Simulation summary

Compound & Symmetry & Theory & Mean E_vac for a set of vacancies [eV] \\
\hline
SrPd2In & P63/mmc & r2SCAN+rVV10 & 1.41 \\
Ba2Ga3Ge & Fmmm & r2SCAN meta-GGA & 1.77 \\
MnSb3 & Im-3 & r2SCAN meta-GGA & 1.17 \\
Fe2Rh5Ge & Pbam & r2SCAN meta-GGA & 1.74 \\
V4Pd5 & I4/mmm & r2SCAN meta-GGA & 1.70 \\
La4Co2Sn5 & C2/m & r2SCAN meta-GGA & 1.43 \\
SrCu4Si & Cmmm & r2SCAN meta-GGA & 1.07 \\
Ca3YNi8 & R3m & DFT-LDA & 1.20 \\
URu2Zn & P4/mmm & DFT (PBEsol) & 1.68 \\
LaPdIn4 & Cmcm & r2SCAN meta-GGA & 0.83 \\
PrNiGe & I41md & r2SCAN meta-GGA & 2.03 \\
Mn3Al5 & P4/mmm & r2SCAN meta-GGA & 1.29 \\
MnPd5 & Cmmm & r2SCAN meta-GGA & 1.44 \\
La3NiSi3 & Imm2 & r2SCAN meta-GGA & 1.38 \\
Nb4VZnSb2 & I4/mcm & r2SCAN meta-GGA & 1.81 \\
KBa3LaIn4Bi5 & Pc & r2SCAN+rVV10 & 0.49 \\
Hf2Ni3Al5 & Cmc2_1 & r2SCAN meta-GGA & 1.82 \\
AcCuGa6 & P4/mmm & r2SCAN meta-GGA & 0.87 \\
FeB-type lanthanum monosilicide & - & r2SCAN meta-GGA & 1.76 \\
KCo2Si2 & I4/mmm & r2SCAN meta-GGA & 1.65 \\
NdAuAl & Pnma & r2SCAN meta-GGA & 1.41 \\
Sr3CuZn3 & C2/m & r2SCAN meta-GGA & 0.79 \\
Y4MgAg3 & Pmmm & r2SCAN meta-GGA & 1.22 \\
CrB-type YGe & - & r2SCAN meta-GGA & 1.88 \\
FeRh5Al4 & P4/mmm & r2SCAN meta-GGA & 1.09 \\
CeMn4Al8 & I4/mmm & r2SCAN meta-GGA & 1.79 \\
ScFe10Si2 & Immm & r2SCAN meta-GGA & 1.94 \\
CsCl-type GdAl & Pm-3m & r2SCAN meta-GGA & 0.97 \\
La2Zn17 & R-3m & r2SCAN meta-GGA & 1.03 \\
ScAuIn & P-62c & r2SCAN meta-GGA & 0.92 \\
Sc5Rh4Ag & P4/mmm & r2SCAN meta-GGA & 1.48 \\
Fe3SnGe & R-3m & r2SCAN meta-GGA & 1.39 \\